{"compound": "AgIn(Te₁₋ₓSeₓ)₂ (x = 0.25)", "space_group": "I4̄2d, No. 122", "system": "randomly mixed alloy", "method": "r2SCAN+rVV10", "formation energy per atom [eV/atom]": -0.36}
{"compound": "Cu₂Zn₀.₂₅Mn₀.₇₅SiS₄", "space_group": "Pmn2₁, No. 31", "system": "randomly mixed alloy", "method": "r2SCAN", "formation energy per atom [eV/atom]": -0.70}
{"compound": "Nb₅Se₃Sb", "space_group": "I4/m, No. 87", "system": "randomly mixed alloy", "method": "r2SCAN", "formation energy per atom [eV/atom]": -0.68}
{"compound": "Ir2 Na1 P2", "space_group": "I4/mmm, No. 139", "method": "r2SCAN", "formation energy per atom [eV/atom]": -0.63}